First-principles data

crystal & symmetry & method & remark & ΔH$_f$ [eV/atom] & lab value \\
\hline
MoP & P-6m2 & PBE & - & -0.7 & - \\
Pt$_3$NiGeSi$_3$ & Pm & PET-OMat-S (machine-learned potential) & - & -0.6 & - \\
NdFeS$_3$ & Pm-3m & r2SCAN & doubtful: it includes the strain energy of another functional's geometry & -1.1 & - \\
Sc5BN6 & R32 & WC & doubtful: it includes the strain energy of another functional's geometry & -1.8 & - \\
ZrNbN$_2$ & P4/mmm & LDA & - & -1.8 & - \\
Ge2Al2Te5 & P-3m1 & PET-MAD-S 1.6 (machine-learned potential) & doubtful: it includes the strain energy of another functional's geometry & -0.3 & - \\
CuAlNCl & R3m & vdW-DF-cx & - & -0.2 & - \\
tetragonal NbHfO4 & No. 115 & r2SCAN & doubtful: it includes the strain energy of another functional's geometry & -3.1 & - \\
BaPbZr$_2$O$_6$ & P4/mmm & PBEsol & - & -2.9 & - \\
LN (LiNbO$_3$) & C2/m & RPBE & doubtful: it includes the strain energy of another functional's geometry & -2.4 & LiNbO3 (R3c): formation enthalpy -1338 kJ/mol, or -2.774 eV/atom \\
YSc$_3$AlInP$_6$ & Pmm2 & PBE & doubtful: it includes the strain energy of another functional's geometry & -1.0 & - \\
Si$_5$C$_4$Ge & I-4m2 & MACE-MPA-0 (machine-learned potential) & - & -0.1 & - \\
Re$_2$SeTe$_3$ & P3m1 & PBE+D3(BJ) & - & 0.1 & - \\
CuBiPI & R3m & PET-OMat-S (machine-learned potential) & - & -0.1 & - \\
Hf$_2$Si$_3$CGe$_4$ & R3m & PBEsol & - & 0.2 & - \\
PtNi2 & P-3m1 & PBEsol & - & 0.0 & - \\
AgBO2 & P21/c & PBEsol & - & -1.5 & - \\
MnFe$_6$Co & P4/mmm & TPSS & doubtful: it includes the strain energy of another functional's geometry & 0.0 & - \\
V4AlSe8 & F-43m & PBE & - & -0.8 & - \\
Ba2FeMoSe6 & I4/m & LDA & doubtful: it includes the strain energy of another functional's geometry & -0.9 & - \\
GaInNAs & P3m1 & r2SCAN & doubtful: it includes the strain energy of another functional's geometry & -0.2 & - \\
SbNbSe4 & P-6m2 & PBEsol & doubtful: it includes the strain energy of another functional's geometry & -0.3 & - \\
SrCaAsBr & P4/mmm & LDA & - & -1.7 & - \\
Zr$_3$MoN$_4$ & Cmmm & PBE & doubtful: it includes the strain energy of another functional's geometry & -1.6 & - \\